DFT results

Si2GeSn (R3m) / HSE06 / calculated lowest direct bandgap: 0.557 eV